Simulation summary

Formula	System	Method	Remark	Ru 3d5/2 BE (vs. E_F, one-point calibration to experiment) [eV]	E_B(Ru 3d5/2) − E_B(substrate Ru 3d5/2) [eV]
Ru(0001), with a quarter layer of O in hcp hollows (2×2)	surface Ru atom (bonded to O and 9 Ru, and to Ru of the adsorbate; 1.2 Å below the adsorbate-free surface's top heavy atom; one of 2 alike) beside reacted (benzene)(1,3-cyclohexadiene)ruthenium (split into C6H8Ru (on O and Ru) and C6H6 (with no bond to the surface)), coverage 0.99 per nm²	RPBE ΔSCF on r²SCAN+rVV10 geometries	its lab check passed, but had no case like this; other products may be lower	280.11	0.12